Computed values

formula & system & method & remark & thermochemical threshold energy at 0 K [eV] \\
\hline
reaction CFCl$_2$Br(g) + e⁻ → CCl$_2$Br⁺(g) + F(g) + 2e⁻ & - & ωB97M-V//ωB97X-D3(BJ) & - & 12.43 \\
the gas-phase dissociative ionization e⁻ + WF3Cl3 → WF3Cl2⁺ + Cl + 2 e⁻ & - & CCSD(T)//ωB97X-D3(BJ) & not checked against measurements; some of this molecule's thresholds have a large triples correction & 11.38 \\
the gas-phase ion-pair formation e⁻ + SnHMe2 → SnHMe⁺ (rearranged) + CH3⁻ + e⁻ & - & r2SCAN-D4//ωB97X-D3(BJ) & not checked against measurements & 9.01 \\
the gas-phase dissociative ionization e⁻ + InMe2(iBu) → InMe2 + iBu⁺ (rearranged) + 2 e⁻ & - & B2GP-PLYP-D3(BJ)//ωB97X-D3(BJ) & not checked against measurements & 9.02 \\
H⁻ production by DEA to gas-phase CH$_2$(SiH$_3$)$_2$ with SiH$_3$CHSiH$_3$ as the neutral fragment & parent molecule: 1,3-disilapropane & B2GP-PLYP-D3(BJ)//ωB97X-D3(BJ) & not checked against measurements & 3.61 \\
gas-phase DEA reaction MnBr(CO)4 + e⁻ → Mn(CO)4 + Br⁻ & - & PBE0-D3(BJ)//ωB97X-D3(BJ) & not checked against measurements; a ground state's spin is unsure & -0.03 \\
the gas-phase dissociative electron attachment e⁻ + Ti(C5Me5)(OMe) → Ti(OMe) + C5Me5⁻ & - & ωB97M-V//ωB97X-D3(BJ) & not checked against measurements; a ground state's spin is unsure & 3.06 \\
appearance of Cl⁺ from gaseous HfClBr$_2$ under electron impact (co-products: HfBr$_2$ + 2 e⁻) & - & r2SCAN-D4//ωB97X-D3(BJ) & not checked against measurements & 18.43 \\
reaction RuH(PF$_3$)$_4$(g) + e⁻ → RuH(PF$_3$)$_3$⁺(g) + PF$_3$(g) + 2e⁻ & - & PBE0-D3(BJ)//ωB97X-D3(BJ) & not checked against measurements & 9.13 \\
gas-phase dissociative electron attachment e⁻ + MoO(Me-amd)2 → MoO(Me-amd)⁻ + Me-amd & Me-amd: N,N'-dimethylacetamidinato & B2GP-PLYP-D3(BJ)//ωB97X-D3(BJ) & not checked against measurements; a ground state's spin is unsure; spin-contaminated & 4.77 \\
appearance of Br⁺ from gaseous TiOBr$_2$ under electron impact (co-products: TiOBr + 2 e⁻) & - & B2GP-PLYP-D3(BJ)//ωB97X-D3(BJ) & not checked against measurements & 15.75 \\
the gas-phase dissociative ionization e⁻ + TiF4(CO) → TiF3(CO) + F⁺ + 2 e⁻ & - & PBE0-D3(BJ)//ωB97X-D3(BJ) & not checked against measurements & 22.76 \\
O⁻ production by DEA to gas-phase AsO$_2$F with AsOF as the neutral fragment & - & PBE0-D3(BJ)//ωB97X-D3(BJ) & not checked against measurements & 1.23 \\
gas-phase dissociative ionization e⁻ + BMe(NH2) → BMe + NH2⁺ + 2 e⁻ & - & CCSD(T)//ωB97X-D3(BJ) & not checked against measurements & 15.56 \\
electron-attachment-induced CO loss from gas-phase RuH(CO) giving RuH⁻ & - & B2GP-PLYP-D3(BJ)//ωB97X-D3(BJ) & not checked against measurements & 1.86 \\
the gas-phase dissociative ionization e⁻ + FeOBr → FeBr + O⁺ + 2 e⁻ & - & ωB97M-V//ωB97X-D3(BJ) & not checked against measurements; a ground state's spin is unsure & 18.25 \\